First-principles data

NiTa2Te2O10 (P-1) | r2SCAN+U | Néel transition temperature 11 K | molecular-field ordering temperature 16 K | Curie-Weiss temperature θCW -14 K | magnon bandwidth W 4.5 meV | maximum spin wave speed c_max 3.0 km/s | minimum spin-wave velocity 0.93 km/s
Fr2VCl5F (I4mm) | r2SCAN+U+rVV10 | Néel transition temperature 0.67 K | molecular-field ordering temperature 1.6 K | Curie-Weiss temperature θCW -1.7 K | magnon bandwidth W 0.86 meV | maximum spin wave speed c_max 0.67 km/s